1. NaHgPO4 [Cmcm]: r2SCAN meta-GGA B<sub>0</sub> 77 GPa
2. K7LiSc8Cl16F16 [C2]: r2SCAN meta-GGA B<sub>0</sub> 23 GPa
3. PdBiTe [P2<sub>1</sub>3]: r2SCAN meta-GGA B<sub>0</sub> 80 GPa
4. MgZrN2 [P3m1]: r2SCAN meta-GGA B<sub>0</sub> 176 GPa
5. Nd4N2Se3 [C2/m]: r2SCAN meta-GGA B<sub>0</sub> 64 GPa